Simulation summary

ωB97M-V//r2SCAN+rVV10 gives the ligand transfer F* + SiCl4 → Cl* + SiFCl3, which hands Cl to a top Al atom (originally bonded to 5 F) on α-AlF3(01-12) at its fivefold-coordinated site (A = 1.92 nm² per surface cell) (remark: not checked against measurements; the ligand ends on another atom) an energy of the separated products relative to the most strongly bound state found of 1.15 eV.
HSE06 (relaxed in HSE06) gives interstitial H in amorphous In-Hf-Zn oxide (In:Hf:Zn = 3:1:2) (Fermi level at the conduction band minimum, against ½H2) (remark: a learned potential made the glass; the activation energy is too high, to judge by measurements on In-Ga-Zn oxides) a sample-to-sample standard deviation of the sum of the lowest formation energy and the long-range migration barrier, charge state +1 of 0.08 eV.
DD-PBE0 on HSE06 geometries predicts that Sc on Hf's site next to Ta on Hf's site in HfO2 (Pca21) (charge -1, spin 1/2, about C1 symmetry, nucleus: Ta with 7 O at 1.98 to 2.33 Å, part of the defect and with the most spin) (remark: the electron may be partly the host's own) has a Voronoi spin population of the atom of 0.702 electrons.
spin-polarized r2SCAN+rVV10 on geometries relaxed without spin predicts that a zero-bias MIM junction of FE Hf0.5Zr0.5O2(001) (Pca2_1) with V(110) on both sides (single-domain cation-ordered film of 8 cation layers, sharp interfaces, bcc V electrodes strained to the film lattice, P relative to cubic fluorite) (remark: the same calculation in r2SCAN+rVV10 missed its lab check; includes any change in the interface's bonding) has an n-type Schottky barrier for P away from the electrode relative to P toward it of 0.46 eV.
B2GP-PLYP-D3(BJ)//ωB97X-D3(BJ) gives the gas-phase dissociative electron attachment e⁻ + SbCl3(thf) → SbCl2(thf)⁻ (as loosely held pieces) + Cl (thf: tetrahydrofuran) (remark: not checked against measurements) a thermochemical reaction threshold ΔE(0 K) of 1.62 eV.
RPBE gives a single W adatom on Mo(110) with Mn in a quarter of its top layer (remark: the same calculation in r2SCAN+rVV10 missed its lab check on metal adatoms; the added element's arrangement is assumed) an adsorption energy relative to the free atom (negative = bound) of -6.098 eV.
HSE06 on r2SCAN geometries predicts that an O atom (bonded to 2 In and 2 Zn at 1.95 to 2.37 Å) in amorphous In-Ga-Zn oxide (In:Ga:Zn = 1:2:1) (defect-free, quenched sample 8) (remark: such values missed their lab check; a learned potential made the glass) has a ¹⁷O quadrupolar coupling constant C_Q of 4.30 MHz.
DFT-HSE06 gives the Ta–H complex (Ta_Zr–H_i) in monoclinic ZrO2 (P21/c) (charge +1, spin 1/2, about C1 symmetry, nucleus: Ta with 7 O at 2.06 to 2.20 Å and 1 H at 2.36 Å, part of the defect and with the most spin) (remark: this charge is never the stable one) a Voronoi spin population of the atom of 0.662 electrons, a site-projected net spin of s character (PAW sphere) of 0.079 electrons, a p-orbital spin population in the atom's PAW sphere of 0.002 electrons, an integrated d spin density inside the atomic PAW sphere of 0.657 electrons and a f-orbital spin population in the atom's PAW sphere of 0.001 electrons.
harmonic transition-state theory on rev-vdW-DF2 gives the bond scission of adsorbed Al(CH3)2F that gives Al(CH3)2* and F* on rhodium (100) (remark: this method missed its lab check on barriers; only an estimate, as no saddle converged; a reactant or product has no intact minimum) a 300 °C reverse rate constant per site at unit coverages, log10(k/s⁻¹) of 9.1.
LAK on r2SCAN geometries gives a Zn atom (bonded to 4 O; 3.63 Å from the defect) at an O vacancy holding one H (charge +1; as H on metal; the missing O was bonded to 1 Ga and 2 Zn; nearest metals Ga at 1.8 Å, Zn at 1.9 Å, Zn at 2.4 Å, Zn at 3.3 Å and Zn at 3.6 Å) in amorphous gallium zinc oxide with an atomic Ga:Zn ratio of 1:5 (remark: such values missed their lab check; a learned potential made the glass) a C_Q (e²qQ/h) of ⁶⁷Zn of -26.3 MHz.
r2SCAN+rVV10//rev-vdW-DF2 predicts that Al(CH3)2(ads) → Al(CH3)(ads) + CH3(ads) on CoAl(110) (Al/Co termination, Al precoverage 14.3 nm⁻²) (lateral cell area: 0.91 nm²) (remark: this method puts whole depositions too far uphill; an adsorbed state may be short-lived; the slab's lower magnetic state isn't used) has a ΔE of reaction with adsorbates at infinite separation of -1.12 eV.
ωB97X-D3(BJ) gives the transition state of the gas-phase ligand exchange AlH(CH3)2 + Si(CH3)3(N(CH3)2) → AlH(N(CH3)2)(CH3) + Si(CH3)4 (S = 0 pathway) a length of the breaking Al–C bond of 2.11 angstrom, a Mayer bond order of the scissile aluminum–carbon bond of 0.60, a length of the breaking Si–N bond of 2.06 angstrom, a Mayer bond order of the scissile silicon–nitrogen bond of 0.58, a forming Al–N bond length of 1.91 angstrom and a Mayer bond order of the incipient Al···N bond of 0.65.
LC-ωPBE-D3(BJ)/SMD//B3LYP-D4 predicts that the breaking of the Hf-O bond in a cluster model of HfO2, HfF3-OHf(OH)3, on reaction with H3PO4 in the aqueous phase (1 M etchant, 3 more waters treated explicitly, bond from the metal to the incoming group forms first) (remark: this method missed its lab check; includes the metal's uptake of water; the metal may hold too few waters; forms with a further bridge, which can be much lower, were left out) has a ΔG(separated reactants → reactant complex) at 25 °C of -108.4 kJ mol⁻¹, a Gibbs energy change at 25 °C from the separated reactants to the first intermediate (bond uncleaved, metal bearing a new group other than water) of -152.9 kJ mol⁻¹, a free energy of the hydrogen-transfer transition state TS2 with respect to the isolated reactants at 25 °C of -138.4 kJ mol⁻¹, a relative Gibbs energy ΔG of INT2 (bond uncleaved, incoming non-water group bound to the metal, 25 °C, separated reactants as zero) of -165.4 kJ mol⁻¹, a Gibbs energy ΔG of the Hf–O bond-breaking transition state TS3 at 25 °C referenced to infinitely separated reactants of -113.5 kJ mol⁻¹ and a G(product complex) − G(separated reactants) at 25 °C of -125.5 kJ mol⁻¹.
r2SCAN with HSE06 band edges predicts that C in an interstitial position (C_i) in Zn4SeS3 (P-43m) (ordered alloy) (remark: a lower state may be missing; such peaks were too low in GaN) has a vertical emission energy for radiative electron capture by the +1 state of 1.40 eV.
HSE06 on r2SCAN geometries predicts that a Zn atom (bonded to 4 O; 3.22 Å from the defect) at an O vacancy holding two H (charge +2; as one H on metal and a hydroxyl; the missing O was bonded to 2 Ga and 1 Zn; nearest metals Ga at 1.9 Å, Ga at 2.2 Å, Zn at 2.6 Å, Ga at 3.0 Å and Ga at 3.6 Å) in amorphous In-Ga-Zn-O (In:Ga:Zn = 1:4:1) (remark: such values missed their lab check; a learned potential made the glass; the sign means little, as η is near 1) has a C_Q (e²qQ/h) of ⁶⁷Zn of -19.1 MHz.
r2SCAN-D4/SMD//B3LYP-D4 gives Si–N bond cleavage by aqueous HF2⁻ in the silicon nitride cluster model Si(OH)3-NHSiH3 (1 M etchant, 2 more waters treated explicitly, associative channel) (remark: this method missed its lab check) a ΔG(separated reactants → reactant complex) at 25 °C of -0.9 kJ mol⁻¹, a free energy of the Si–F bond-forming transition state TS1 relative to the isolated reactants at 25 °C of 43.1 kJ mol⁻¹, a ΔG(INT1, adduct) at 25 °C relative to separated reactants of 19.8 kJ mol⁻¹, a free energy at 25 °C of the second activated complex (2 hydrogen transfers) relative to the sum of the individual reactant free energies of 40.0 kJ mol⁻¹, a relative free energy at 25 °C of the adduct formed as the second intermediate, with the sum of the isolated reactants set to zero of 1.2 kJ mol⁻¹ and a Gibbs energy ΔG of the Si–N bond-breaking transition state TS3 at 25 °C referenced to infinitely separated reactants of 3.6 kJ mol⁻¹.
PW6B95-D3(BJ)//ωB97X-D3(BJ) predicts that the reactant complex of the gas-phase abstraction Ga(CH3)3 + NH2 → Ga(CH2)(CH3)2 + NH3 (doublet) (remark: not checked against measurements) has a ΔH(298 K) relative to separated reactants of -88.6 kJ mol⁻¹.
r2SCAN-D4/SMD//B3LYP-D4 gives the aqueous cleavage of the Si-O bond of Si(OH)2-O in the ring Si(OH)2O(SiH2O) (a cluster model of strained SiO2) by OH⁻ with N(CH3)4⁺ (3 additional explicit water molecules, 1 M preassociated etchant, associative pathway) (remark: this method missed its lab check) a ΔG(separated reactants → reactant complex) at 25 °C of -37.5 kJ mol⁻¹, a ΔG(separated reactants → TS1) for Si-O formation with 2 H transfers at 25 °C of -7.5 kJ mol⁻¹, a free energy ΔG of the reaction intermediate referenced to infinitely separated reactants (adduct, 25 °C) of -55.7 kJ mol⁻¹, a ΔG(isolated reactants → transition state 2) for cleavage of the Si–O bond at 25 °C of -48.8 kJ mol⁻¹ and a G(product complex) − G(separated reactants) at 25 °C of -130.3 kJ mol⁻¹.
ωB97M-V/C-PCM//B3LYP-D4 gives the aqueous reaction of water with the TiO2 model cluster Ti(OH)3-OTi(OH)3 that breaks the Ti–O bond (no added explicit waters, c(etchant) = 1 mol dm⁻³, via hydrolysis) (remark: this method missed its lab check; the metal has fewer neighbors than in many solids, so may react far more easily than its film; the metal may hold too few waters; ωB97M-V's barriers on metals are below measured ones; forms with a further bridge, which can be much lower, were left out) a ΔG‡(25 °C, largest rise from reactants or any earlier minimum) of 44.8 kJ mol⁻¹ and a log10 of the pseudo-first-order Eyring rate constant per bond in s⁻¹ at 25 °C in pure water of 5.0.
B2GP-PLYP-D3(BJ)//ωB97X-D3(BJ) gives gaseous GeH3(hmds) (name: (bis(trimethylsilyl)amino)germane) (remark: not checked against measurements; the ion is at best metastable) an AEA of -0.58 eV and a vertical detachment energy (VDE) of the anion of 1.61 eV.
HISS predicts that C on O's site near the interface of amorphous HfO2 on amorphous InGaZn4O7 (3.7 Å into the amorphous InGaZn4O7 from interface 1) (remark: one site in one model; shallow levels aren't counted; a nearby site is lower; a lower state of another sort isn't counted; includes a wider rearrangement of the stack) has a stable charge state at the VBM of amorphous InGaZn4O7 of 6 e and a most stable charge state when EF lies at the CBM of a-InGaZn4O7 of 4 e.
DFT-r2SCAN predicts that an O atom (bonded to 1 In and 2 Ga; to 2 In and 2 Ga without the defect; 3.05 Å from the defect) at an O vacancy (charge 0; the missing O was bonded to 2 In and 2 Zn; nearest metals Zn at 1.8 Å, In at 1.9 Å, Zn at 2.1 Å, In at 2.4 Å and Ga at 3.4 Å) in amorphous In-Ga-Zn-O (In:Ga:Zn = 4:2:3) (remark: not checked against measurements; a learned potential made the glass; with the core hole its sign may differ) has a ΔEB(O 1s, initial state) with respect to the pristine-film O average of -0.09 eV and an initial-state contribution to the O 1s binding energy shift, referenced to the same atom with no defect present of -0.20 eV.
r2SCAN+rVV10 predicts that an m-HfO2 (111) slab in vacuum (P21/c, 6 cation layers) (bare slab, 2 Y_Hf + 1 V_O per 49 Å² cell, Y in the middle layers) (remark: not checked against measurements) has an average change in bond vectors upon doping, cation layer 1 counted inward from the surface, mean over both sides of 0.05 angstrom, an average change in bond vectors upon doping, cation layer 2 counted inward from the surface, mean over both sides of 0.10 angstrom and an average change in bond vectors upon doping, cation layer 3 counted inward from the surface, mean over both sides of 0.29 angstrom.
RPBE//rev-vdW-DF2 predicts that Al(CH3)3 adsorbed on the Ru(0001) surface precovered with 11.8 × 10^14 F atoms/cm² (lateral cell area: 1.02 nm²) (remark: the same calculation in rev-vdW-DF2 missed its lab check on clean surfaces; it may split as it lands) has an adsorption energy, with more negative values meaning stronger binding of 0.32 eV.
r2SCAN-D4//ωB97X-D3(BJ) predicts that an intermediate of the gas-phase ligand exchange Rh(acac)(cod) + SiH2Cl2 → RhH(cod) + SiHCl2OC(CH3)(CHC(CH3)(O)) (singlet, whose only reacting bonds are the old Rh-O and the new Rh-H, off the path; acac: acetylacetonate, cod: 1,5-cyclooctadiene) (remark: not checked against measurements) has a ΔH(298 K) relative to separated reactants of -30.7 kJ mol⁻¹.
ωB97X-D3(BJ) predicts that gaseous Ru(CO)4(py)⁺ (doublet, cation of: tetracarbonyl(pyridine)ruthenium) has a Hirshfeld charge of the ruthenium atom of 0.31 e, a least positive net Hirshfeld charge on one coordinated CO of 0.07 e, a most positive stockholder (Hirshfeld) charge on a single carbon monoxide ligand of 0.10 e, a Hirshfeld group charge of pyridine of 0.36 e, a Hirshfeld spin population on the Ru atom of 0.65 and a Hirshfeld spin population per carbonyl ligand (minimum value) of 0.06.
rev-vdW-DF2 predicts that SiH2I2 adsorbed on Si-terminated NiSi2(111) precovered with 6.1 I per nm² (1.15 nm² cell) has an I–Si bond distance in the adsorbate of 2.46 angstrom and a Si–H bond distance in the adsorbate of 1.49 angstrom.
RPBE on rescaled rev-vdW-DF2 geometries gives a layer of atomic F on the Cu(100) surface (10.2 F/nm²) (remark: the same calculation in rev-vdW-DF2 missed its lab check on pure metals) a layer adsorption energy per F atom, referenced to HF(g) minus ½ H2(g), exothermic negative of 0.08 eV.
DD-RSH-CAM predicts that Nb on the Al site (Nb_Al) in normal spinel MgAl2O4 has a zero-phonon line for electron capture in charge state +2 of 4.76 eV, a Franck–Condon shift for electron capture at charge +2 of 1.33 eV, a mean energy of the phonons coupled to electron capture by a center of charge +2 of 92 meV, a lower bound on the electron–phonon coupling strength (Huang–Rhys S) for electron capture at defect charge +2 of 14.6, a classical energy barrier to non-radiative electron capture by the defect in charge state +2 of 2.21 eV and a vertical emission energy for radiative electron capture by the +2 state of 3.43 eV.
PBE0-D3(BJ)//ωB97X-D3(BJ) gives the gas-phase ligand exchange Ru(acac)3 + BH3 → RuH(acac)2 + BH2OC(CH3)(CHC(CH3)(O)) (acac: acetylacetonate) (remark: not checked against measurements) a doublet-path TS enthalpy at 298 K, elementary step 2 of 2, from separated reactants of -34.8 kJ mol⁻¹.
DFT-r2SCAN predicts that diffusion of the interstitial F along the Σ11 (113)[1-10] symmetric tilt grain boundary in fluorite CoSi2 (remark: not checked against measurements; some host atoms leave their sites in the lowest form; not relaxed in its magnetic state) has an activation energy for migration along [1-10] of 2.10 eV, an excess migration barrier over bulk for the easiest direction of 0.53 eV and a migration barrier in the easiest direction minus the bulk's, plus the segregation energy of -1.23 eV.
DFT-r2SCAN predicts that Fe hopping between interstitial positions in α-quartz GeO2 (P3121) (path: the lowest for long-range travel along one line, charge +3) (remark: not checked against measurements) has an Em of 0.39 eV and a migration volume (positive if pressure raises the barrier) of 3.6 Å^3.